DFT results

## low-density amorphous InGaZnO<sub>4</sub> (5.24 g/cm³), Ga atom (bonded to 4 O; 3.56 Å from the defect) at an O vacancy (charge +2; the missing O was bonded to 1 In and 3 Zn; nearest metals In at 2.2 Å, Zn at 2.3 Å, Zn at 2.4 Å, Zn at 2.5 Å and Ga at 3.6 Å)
r²SCAN results
remark: such values missed their lab check; a learned potential made the glass; includes a lasting rearrangement of the glass
⁷¹Ga C_Q: 17.0 MHz
electric field gradient asymmetry parameter: 0.60